Simulation summary

crystal; space group; system; method; remark; result
Si2N2O; Cmc21, #36; Al incorporated on the Si sublattice neighboring P incorporated on the Si sublattice, charge 0, atom: O with 1 P at 1.52 Å and 1 Al at 1.77 Å, 1.5 Å from the defect; HSE06 ΔSCF on r²SCAN geometries; such values missed their lab check; O 1s BE shift vs. pristine crystal 0.38 eV
missing O atom with N added, near the boundary of amorphous HfO2 on amorphous InGaZn4O7; -; 0.9 Å into the a-InGaZn4O7 from interface 2; TASK; "one site in one model; a metastable level in HSE06; the defect moves or rebonds away from this site; includes a wider rearrangement of the stack; the same calculation in HSE06 missed its lab check"; (+3/+2) charge transition level above the VBM of amorphous InGaZn4O7 1.12 eV
Si(100)-(2×1), with one H on each dimer atom; -; adsorbed product of the step Si-H* + VO(OiPr)3 → Si-VO(OiPr)2* + iPrOH, coverage 0.85 per nm²; r²SCAN on r²SCAN+rVV10 geometries; the product may have lower forms; E_vac(with adsorbate) − E_vac(without adsorbate) -0.46 eV
B and La co-doped wurtzite AlN (4.17% and 4.17% of cation sites, respectively); -; 0 GPa, one Al44B2La2N48 quasirandom supercell, spatially uniform +P to −P switching through P6_3/mmc; r²SCAN+rVV10; not checked against measurements; "barrier height for polarization switching 300.7 meV per formula unit; end-point energy difference of the switching path (final minus initial) at fixed dopant arrangement -9.9 meV per formula unit; P_sp (half the switching charge along c) 134.0 μC/cm²"
the reaction SiH3OC(CH3)(CHC(CH3)(O))* → acac* + SiH3* on Pt(111); -; acac: acetylacetonate; optB88-vdW//rev-vdW-DF2; "the same calculation in rev-vdW-DF2 missed its lab check; the path may rise further; it probably has a faster way to split; only an estimate, as no saddle converged; further bonds break past the saddle; the top lies below the separated reactants or products"; TS energy vs. gas-phase reactant -1.27 eV
water attack that cleaves the Ti–N bond of the oxidized titanium nitride surface model TiF3-NHTi(OH)3 in an aqueous medium; -; +3 explicit H2O, pure H2O, hydrolysis; ωB97M-V/C-PCM//B3LYP-D4; "this method missed its lab check; the change with temperature is unreliable; the metal has fewer neighbors than in many solids, so may react far more easily than its film; the metal may hold too few waters; ωB97M-V's barriers on metals are below measured ones; forms with a further bridge, which can be much lower, were left out"; "log10 of the per-bond transition state theory rate in s⁻¹ at 80 °C in pure H2O 8.3; log10 of the per-bond transition state theory rate in s⁻¹ at 160 °C in pure H2O 9.3"
CH3CH(CH3)NH2 adsorbed on CoSi2(110) exposing both Co and Si atoms; -; -; optB88-vdW//rev-vdW-DF2; the same calculation in rev-vdW-DF2 missed its lab check on binding energies; "Gibbs adsorption energy within the harmonic approximation at 200 °C and 10 Pa -0.03 eV; Gibbs adsorption energy within the harmonic approximation at 300 °C and 10 Pa 0.23 eV; Gibbs adsorption energy within the harmonic approximation at 400 °C and 10 Pa 0.48 eV"
otherwise hydrogen-terminated Si(110) surface; -; reaction I* + H* → HI(g) (recombinative desorption) at two bonded surface atoms (Si-I and Ge-H), lateral cell size 1.25 nm²; r²SCAN+rVV10; -; difference in surface-normal dipole per cell, reacted surface without any gaseous product minus the step's starting surface (positive towards the vacuum) 0.05 e Å
amorphous gallium-zinc oxide (1:5 Ga:Zn); -; "O atom (bonded to 1 Ga and 3 Zn; 2.86 Å from the defect) at interstitial H (charge -1; as H on metal; nearest metals Zn at 1.8 Å, Zn at 1.8 Å, Zn at 2.6 Å, Zn at 2.8 Å and Zn at 2.8 Å)"; r2SCAN; "not checked against measurements; a learned potential made the glass; usually not the lowest form at this charge; without the cell's charged background, about 0.2 eV higher per unit of positive charge; with the core hole its sign may differ"; "initial-state O 1s core-level binding energy shift relative to the O average in the defect-free film -0.09 eV; initial-state ΔBE(O 1s) vs. the same atom without the defect -0.26 eV"
MgZn7Se8; F-43m; P on Zn's site, an ordered alloy, on the 24g site with 4 Se neighbours at a mean 2.46 Å, with the pure elements as reservoirs; HSE06; not checked against measurements; formation energy at the VBM for charge state -1 6.20 eV
(001)-oriented anatase TiO2 after surface hydroxylation (4.7 × 10¹⁴ terminal OH groups/cm²); -; "surface O atom (bonded to 2 H and Ti; donating an H bond to Br, donating an H bond to O; 0.1 Å above the adsorbate-free surface's top heavy atom) beside reacted HBr (split into Br (with no bond to the surface) and H (on O)), 0.78 nm⁻² coverage"; r²SCAN+rVV10; "the real surface's full reconstruction is left out; other products may be lower"; "O-H bond length (min) 1.02 Å; longest O–H bond length 1.08 Å; oxygen–titanium bond length 1.91 Å; hydrogen-bond distance from the donated H to the O acceptor 1.51 Å; hydrogen-bond distance from the donated H to the Br acceptor 1.86 Å"
amorphous gallium-zinc oxide (1:1 Ga:Zn); -; "O atom (bonded to 1 Ga and 3 Zn; 3.68 Å from the defect) at an O vacancy (charge +2; the missing O was bonded to 2 Ga and 2 Zn; nearest metals Ga at 1.8 Å, Ga at 2.0 Å, Zn at 2.1 Å, Zn at 2.6 Å and Zn at 3.4 Å)"; r2SCAN; "such values missed their lab check; a learned potential made the glass"; "¹⁷O quadrupole coupling C_Q (eQV_zz/h) -3.21 MHz; asymmetry η_Q of the quadrupole coupling tensor 0.27"